Computed values

At the PBEsol level, Cd4SeO3 (Cm) shows a DOS within ~0.4 eV of EF of 0.122 states/eV per atom.
According to PBEsol, K3YNb2O8 (P-3m1) has a Debye temperature ΘD from the average sound velocity of 317.2 K.
According to PBEsol, Cs2SrMgBi2 (P-4m2) has a formation energy per atom of -0.61 eV/atom.
At the PBEsol level, SrAl4O7 (C2/c) (under uniaxial strain of +1% in the [010] direction) shows a total (electronic + ionic) dielectric constant of 8.5.
At the N12 level, RbHgScF6 (P312) shows a lowest zone-center optical phonon frequency (negative if imaginary) of 54.13 cm^-1.
At the r2SCAN level, Sc2GeS4 (C2/m) (remark: doubtful) shows an effective mass of electrons of 0.72 m_0.
According to r2SCAN+rVV10, SnGeO3 (R-3) has a mean atomic volume of 14.6 Å3/atom.
According to PET-OMat-S (machine-learned potential), SiTe2 (I-42d) (-0.8% uniaxial strain along [001]) has a mean atomic volume of 35.8 Å3/atom.